Calculated properties

Calculations on the etch step (*O)SiF(CH3)2 + HF(g) → *OH + SiF2(CH3)2(g) (HF breaking the last Si-O back bond) on α-cristobalite SiO₂(101) at a single-silanol coverage of 4.9 groups/nm² (lateral cell size: 1.63 nm²) with HSE06-D3(BJ)//r2SCAN+rVV10 with a ωB97M-V cluster correction (remark: not checked against measurements) yield an adsorption energy ΔE_ads of the unreacted species (more negative = more strongly bound) of -0.64 eV, an E_rxn (non-interacting products minus non-interacting reactants) of 0.03 eV, a reaction energy before product desorption (relative to isolated reactants) of -0.47 eV and an energy required to desorb the volatile reaction product of 0.51 eV.